DFT results

Formula  Case  Functional  Remark  Result
mono-F-terminated Si(100)-(2×1) (one F bonded to each dimer atom)  etch step F2(g) → F (on a further Si) + F (on a further Si and a further Si), with the surface's Si-Si parted (the first reaction of F2 near the Si-Si back bond of (*Si)SiF3; once the site has reacted with 2 F2), 1.18 nm² surface cell  transition-state theory on HSE06-D3(BJ)//r2SCAN+rVV10  r2SCAN+rVV10 missed its lab check on barriers; a lower path may exist; another bond may react more easily; the saddle may be that of another motion  log10 of the gas-surface reaction rate per open site in s⁻¹ at 1 Torr and 25 °C, gas phase as the initial state 0.4; log10 of the gas-surface reaction rate per open site in s⁻¹ at 1 Torr and 250 °C, gas phase as the initial state 1.6; log10 of the gas-surface reaction rate per open site in s⁻¹ at 1 Torr and 600 °C, gas phase as the initial state 2.4
low-cristobalite SiO2(101) surface with 4.9 F per 100 Å²  etch step (*O)2SiF2 + COF2(g) → (*O)SiF3 + *OCOF (COF2 breaking the Si-O back bond; once the site has reacted with 1 HF), 1.63 nm² surface cell  transition-state theory on HSE06-D3(BJ)//r2SCAN+rVV10 with a CCSD(T) cluster correction  r2SCAN+rVV10 missed its lab check on barriers  log10 of the elementary-step rate per free surface site in s⁻¹ from the gas at p = 1 Torr and T = 25 °C -33.3; log10 of the elementary-step rate per free surface site in s⁻¹ from the gas at p = 1 Torr and T = 250 °C -19.0; log10 of the elementary-step rate per free surface site in s⁻¹ from the gas at p = 1 Torr and T = 600 °C -11.1; log10(k/s⁻¹) for barrier crossing from the adsorbed state at 25 °C -25.7; log10(k/s⁻¹) for barrier crossing from the adsorbed state at 250 °C -10.3